compound; space group; system; theory; remark; result
LaMn2Si2; I4/mmm; -; r2SCAN+DMFT at 600 K with a fixed double counting; -; DMFT power factor in the paramagnetic state at 600 K 0.0 μW/(cm K²)
Ca3O9W2; R-3c; -; HSE06; -; computed energy gap 4.25 eV
ordered CuIn0.5Ga0.5Te2; I-4; temperature: 600, bands: hse06, carriers: holes, doping: 19; phonons at Γ and the response to a field (r2SCAN); -; "DC dielectric constant specified in the AMSET settings 13.9; effective polar-optical-phonon (POP) energy 21 meV"
O7Si2SrZr; P21/c; (100) surface; r2SCAN+rVV10; -; surface energy 1.10 J/m^2
ordered HgTe0.8S0.2; P3m1; (11-22) surface; r2SCAN+rVV10; -; surface energy 0.24 J/m^2
Cl4MgSr; I41/a; (001) surface; r2SCAN; -; ionization energy 8.01 eV
Ba3CrO5; I4/mcm; -; r2SCAN+U; -; energy release (−ΔE) for reaction with water ice 0.96 eV per molecule
wurtzite-stannite Cu2ZnGeS4; Pmn21; temperature: 300, mass of: Ge, mass: 28.1; Boltzmann equation in r2SCAN, with Ge's mass set to 28.1; -; "relative coherence contribution to the lattice thermal conductivity at 300 K (BTE, r2SCAN, one element's mass changed) 2.05 %; four-phonon contribution to the total scattering rate of heat-carrying phonons at 300 K with one element's mass modified (BTE, r2SCAN) 13.3 %; Λ_50 at 300 K (phonon BTE, r2SCAN, mass of one element changed) 209.3 nm; a-axis lattice thermal conductivity κ_lat at 300 K with mass substitution on one element (r2SCAN, phonon BTE) 8.14 W m-1 K-1; phonon thermal conductivity along the b axis at T = 300 K from r²SCAN Boltzmann transport calculations with the mass of one atomic species modified 7.14 W m-1 K-1; r²SCAN Boltzmann transport lattice thermal conductivity κ_lat along c at 300 K with an artificial mass for one element 8.88 W m-1 K-1"
Ag2MgMnO4; P2/m; -; Boltzmann equation in r2SCAN; without scattering by spins; "ratio of the largest to the smallest principal lattice thermal conductivity at 300 K calculated with r2SCAN 1.98; minimum over directions of the r2SCAN lattice thermal conductivity (LTC) at 300 K 15.64 W m-1 K-1; orientation-averaged phonon thermal conductivity at 300 K from r²SCAN Boltzmann transport calculations 25.00 W m-1 K-1"
Ba2CaO6U; P21/c; -; r2SCAN; -; "lattice thermal conductivity along the a axis at 300 K from the Boltzmann transport equation with r2SCAN 1.60 W m-1 K-1; κ_lat,b (300 K, BTE, r2SCAN) 1.53 W m-1 K-1; phonon thermal conductivity along the c axis at 300 K from r2SCAN Boltzmann transport calculations 1.45 W m-1 K-1; phonon mean free path at which the normalized cumulative κ_L reaches 0.5 (BTE with r2SCAN, T = 300 K) 10.3 nm; average lattice thermal conductivity κ_L at 300 K without isotope scattering (Boltzmann transport equation, r2SCAN) 1.51 W m-1 K-1; four-phonon contribution to the total scattering rate of heat-carrying phonons at 300 K (BTE, r2SCAN) 23.4 %"
Pd3Se8Ta2; Pbam; -; Boltzmann equation in r2SCAN; -; "fraction of the phonon thermal conductivity carried by interband tunneling at 300 K (r2SCAN BTE) 0.97 %; κ_ph anisotropy ratio (max/min, 300 K, r2SCAN-BTE) 11.62; minimum over directions of the lattice thermal conductivity κ_l at 300 K from r2SCAN Boltzmann transport 1.73 W m-1 K-1; mean fractional phonon linewidth at T = 300 K from r²SCAN Boltzmann transport calculations 0.72 %; orientation-averaged phonon thermal conductivity at 300 K from r²SCAN Boltzmann transport calculations 8.19 W m-1 K-1"
Se3Sr; Aea2; -; r2SCAN+rVV10; -; formation enthalpy -1.14 eV/atom